DFT results

CrFeMgO4 (Imma), (110)-oriented surface, terminated by a half-occupied layer of Mg, with 2 O beneath, from the bulk band edges; hybrid DFT (HSE06); CBM depth below vacuum: 3.22 eV
Ba2BiSbO6 (R-3), O vacancy, in the growth that favours it most; r²SCAN with HSE06 band edges; formation energy (charge +2, Fermi level at VBM): -1.56 eV; formation energy (charge +1, Fermi level at VBM): 0.06 eV; formation energy (charge 0, Fermi level at VBM): 1.34 eV; formation energy (charge -1, Fermi level at VBM): 4.03 eV; formation energy (charge -2, Fermi level at VBM): 6.47 eV